{"compound": "isolated Ru adatom on W(110) with 25% Si in the top layer", "method": "r2SCAN+rVV10", "remark": "the added element's arrangement is assumed", "distance to the nearest W atom (at the easiest hop's saddle) [Å]": 2.33, "height above the clean surface's outermost atom (at the easiest hop's saddle) [Å]": 1.80, "Bader charge (at the easiest hop's saddle) [e]": -0.46, "magnitude of its Hirshfeld spin moment (at the easiest hop's saddle) [μB]": 0.69}